First-principles data

* CoSe in P63/mmc: GGA-PBEsol density of states N(E) averaged over approximately E$_{F}$ ± 0.2 eV 0.921 states/eV per atom, average v$_{F}$ 3.239 10⁵ m/s